Ho1 Mn9 Sc2 (space group R3̄m, No. 166) | DFT-r2SCAN | enthalpy of formation -0.1 eV atom⁻¹
N4 O1 Ti4(3 1 0) (space group I4/m, No. 87) | DFT-PBEsol | surface energy per unit area 1.3 J/m^2
C2 Ti1 V1 (space group R3̄m, No. 166) | DFT-r2SCAN | calculated density 5.39 g/cc | cohesive energy (E_coh) 6.91 eV atom⁻¹ | density of states at the Fermi level 0.40 per eV per atom
Al2 Ge1 Hg1 Sb4 (space group I4̄2m, No. 121) | DFT-r2SCAN | enthalpy of formation -0.1 eV atom⁻¹
Mn2PdRhTe2 (space group P-4m2) | DFT-r2SCAN | site magnetic moment (max.) 4.23 μ_B | spontaneous magnetization 0.88 T | magnitude of the spin polarisation P at the Fermi energy 66 % | lowest energy among non-FM spin configurations, referenced to FM 52 meV per magnetic atom
Ca1 O6 Pt3(0 0 1) (space group Immm, No. 71) | DFT-r2SCAN | surface energy per unit area 1.1 J/m^2
Ge2 N4 Zr1 (space group R3̄m, No. 166), wavelength: 355, thickness: 2000, diameter: 50, bias: 3, gap: HSE06, bands: semilocal | HSE06, with r2SCAN's spin-orbit correction | calculated band gap energy E_g of the photodiode material 2.59 eV
Au4 K1 Na1 (space group F4̄3m, No. 216) | DFT-r2SCAN | enthalpy of formation -0.4 eV atom⁻¹